Calculated properties

| Compound | Space group | Theory | Remark | Energy of mixing from LaPtI and LaPtBr in the P-3m1 structure [meV/atom] |
|---|---|---|---|---|
| La4Pt4I3Br | Cm | HSE06+D3(BJ) | doubtful: it includes the strain energy of another functional's geometry | 2.967 |